DFT results

* MoNiSi in F-43m: GGA-PBEsol N(E) within ~0.2 eV of EF 1.173 states/eV per atom, Fermi-surface average of vF 2.037 10⁵ m/s, spin polarization around the Fermi energy 16.84 %, largest on-site spin moment 0.808 μB
* L11 PdPt in R-3m: GGA-PBEsol N(E) within ~0.2 eV of EF 1.841 states/eV per atom, Fermi-surface average of vF 3.521 10⁵ m/s, free-carrier plasma energy averaged over all directions 7.680 eV, ωp (basal plane) 7.868 eV, intraband plasma frequency ωp (E ∥ c) 7.287 eV, direction-averaged ρλ 4.214 10⁻¹⁶ Ω m²
* Fe1 Mn1 Ni6 in Fm-3m, ε_biax = -1.5% in the (001) plane: GGA-PBEsol N(E) within ~0.2 eV of EF 0.804 states/eV per atom, spin polarization around the Fermi energy -29.54 %, largest on-site spin moment 3.129 μB, strain energy Es 4.770 meV/atom, mean biaxial stress (tension positive) -4.660 GPa
* Ni1 Si2 Ti1 in P4/mmm, +3% (001) biaxial strain, out-of-plane dimension fixed: r²SCAN N(E) within ~0.2 eV of EF 0.461 states/eV per atom, strain energy Es 24.67 meV/atom, mean biaxial stress (tension positive) 9.906 GPa
* C1 Fe6 Ga2 in P4/mmm, ε_biax = -3.6% in the (100) plane: GGA-PBEsol N(E) within ~0.2 eV of EF 0.829 states/eV per atom, spin polarization around the Fermi energy -49.93 %, largest on-site spin moment 2.129 μB, mean biaxial stress (tension positive) -16.94 GPa
* Ag2 Si2 Sr1 in I4/mmm, 3 GPa: GGA-PBE N(E) within ~0.2 eV of EF 0.287 states/eV per atom
* Br2 Mo1 N2 Sn1 in P-6m2: WC (remark: doubtful) N(E) within ~0.2 eV of EF 0.213 states/eV per atom, largest on-site spin moment 1.105 μB
* cubic perovskite SrNbO3 in Pm-3m, +1% (001) biaxial strain, out-of-plane dimension fixed: LDA N(E) within ~0.2 eV of EF 0.255 states/eV per atom
* Hf1 N2 Ta1 in P-6m2, 2 GPa: rSCAN N(E) within ~0.2 eV of EF 0.313 states/eV per atom, Fermi-surface average of vF 5.017 10⁵ m/s
* PtNi2 in I4/mmm, on the lattice of PtCu2: LDA N(E) within ~0.2 eV of EF 1.788 states/eV per atom, Fermi-surface average of vF 2.468 10⁵ m/s, spin polarization around the Fermi energy -66.60 %, largest on-site spin moment 0.737 μB
* Ge2 Ni1 Pd3 Si2 in Pm, ε_biax = +2% in the (001) plane: GGA-PBEsol N(E) within ~0.2 eV of EF 0.251 states/eV per atom, strain energy Es 7.558 meV/atom, mean biaxial stress (tension positive) 4.028 GPa
* Co1 Hf1 Ni1 Ru1 in F-43m, using the TiRuCoNi cell parameters: r²SCAN N(E) within ~0.2 eV of EF 0.415 states/eV per atom, Fermi-surface average of vF 2.681 10⁵ m/s, spin polarization around the Fermi energy -58.93 %, largest on-site spin moment 1.966 μB
* Al1 Cu1 in Pm-3m: GGA-PBEsol N(E) within ~0.2 eV of EF 0.344 states/eV per atom, Fermi-surface average of vF 9.033 10⁵ m/s
* Co3 Fe2 Mn1 in Cmmm: LDA (remark: doubtful) N(E) within ~0.2 eV of EF 0.549 states/eV per atom, spin polarization around the Fermi energy -1.89 %
* Mo1 N2 V1 in P-3m1, uniaxially strained by +3% along [0001]: r²SCAN N(E) within ~0.2 eV of EF 0.492 states/eV per atom, Fermi-surface average of vF 4.914 10⁵ m/s, strain energy Es 18.32 meV/atom, σ_uniaxial (tensile > 0) 21.19 GPa
* indium monosulfide (InS) in Fm-3m: LDA N(E) within ~0.2 eV of EF 0.512 states/eV per atom, Fermi-surface average of vF 7.569 10⁵ m/s
* RhAl3 in Pm-3m, +2% uniaxial strain along [111], other dimensions held: GGA-PBE N(E) within ~0.2 eV of EF 0.336 states/eV per atom, Fermi-surface average of vF 6.002 10⁵ m/s, strain energy Es 3.161 meV/atom, σ_uniaxial (tensile > 0) 3.367 GPa
* Ca1 Ga1 Li1 in P-6m2: r²SCAN N(E) within ~0.2 eV of EF 0.745 states/eV per atom
* Ge2 Ni1 Ru1 in P21/m: GGA-PBEsol N(E) within ~0.2 eV of EF 0.413 states/eV per atom
* B2 FeCo in Pm-3m: GGA-PBEsol N(E) within ~0.2 eV of EF 0.725 states/eV per atom, Fermi-surface average of vF 3.848 10⁵ m/s, spin polarization around the Fermi energy -57.16 %, largest on-site spin moment 2.732 μB [expt.: ordered moment 3.05 μB (ordered CsCl type, for Fe, approximate)]
* Al4 Rh3 in I4/mmm: GGA-PBE N(E) within ~0.2 eV of EF 0.383 states/eV per atom
* cobalt aluminide (CoAl) in R-3m, ε_biax = -1% in the (0001) plane: LAK N(E) within ~0.2 eV of EF 0.493 states/eV per atom, Fermi-surface average of vF 4.803 10⁵ m/s, spin polarization around the Fermi energy -41.49 %, largest on-site spin moment 1.543 μB
* C1 Hf1 N2 Ti2 in I4/mmm: r²SCAN N(E) within ~0.2 eV of EF 0.364 states/eV per atom
* Bi1 Fe2 O6 Ru1 in R3: revTPSS (remark: doubtful: the run may have ended in a false, metastable or unconverged electronic or spin state) N(E) within ~0.2 eV of EF 0.483 states/eV per atom, spin polarization around the Fermi energy -26.44 %, largest on-site spin moment 3.653 μB